Simulation summary

Q: What does PET-MAD-S 1.6+D3(BJ) (machine-learned potential) give for C5H3At2N [Fmm2] (remark: without LO-TO splitting)?
A: The top zone-centre optical mode is 3182 cm^-1.

Q: What does HSE03 give for ordered NbGa0.5Al1.5 [R-3m] (remark: without LO-TO splitting)?
A: The top zone-centre optical mode is 538 cm^-1.

Task: estimate the PET-OMAD-S (machine-learned potential) result for Sr2CaPBi [P4/mmm] (remark: without LO-TO splitting).
Answer: top zone-centre optical mode 344 cm^-1

Task: estimate the MACE-MPA-0 (machine-learned potential) result for PbTiH4 [R-3m] (remark: without LO-TO splitting).
Answer: top zone-centre optical mode 1368 cm^-1

Task: estimate the PET-OMat-S (machine-learned potential) result for RuAl5 [P4/mmm] (remark: without LO-TO splitting).
Answer: top zone-centre optical mode 387 cm^-1

Task: estimate the optB88-vdW result for YAg [Cmcm] (remark: without LO-TO splitting).
Answer: top zone-centre optical mode 143 cm^-1

Task: estimate the PET-OMat-S (machine-learned potential) result for CoAgSb6 [R-3] (remark: without LO-TO splitting).
Answer: top zone-centre optical mode 207 cm^-1

Q: What does MACE-MPA-0 (machine-learned potential) give for V2AlB2 [Cmmm] (remark: without LO-TO splitting)?
A: The top zone-centre optical mode is 826 cm^-1.

Task: estimate the HSE06 result for TiNiGe4 [F222] (remark: without LO-TO splitting).
Answer: top zone-centre optical mode 361 cm^-1

Task: estimate the MACE-MPA-0 (machine-learned potential) result for cubic Laves phase CaRh2 (remark: without LO-TO splitting).
Answer: top zone-centre optical mode 239 cm^-1

Q: What does SevenNet-0 (machine-learned potential) give for La2AgP2O [C2/m] (remark: without LO-TO splitting)?
A: The top zone-centre optical mode is 358 cm^-1.

Q: What does PET-OMAD-S (machine-learned potential) give for Nb6Mo [R-3] (remark: without LO-TO splitting)?
A: The top zone-centre optical mode is 196 cm^-1.

Q: What does MACE-MPA-0 (machine-learned potential) give for Pb4ZnS4Se [R3m] (remark: without LO-TO splitting)?
A: The top zone-centre optical mode is 261 cm^-1.

Q: What does r2SCAN give for TaTi5Pt2 [P-4m2] (remark: without LO-TO splitting)?
A: The top zone-centre optical mode is 324 cm^-1.

Task: estimate the PBEsol result for LaCoSn6 [P4/mmm] (remark: without LO-TO splitting).
Answer: top zone-centre optical mode 169 cm^-1

Q: What does EAM (force field) give for TaCo6Al5 [Cmmm] (remark: without LO-TO splitting)?
A: The top zone-centre optical mode is 322 cm^-1.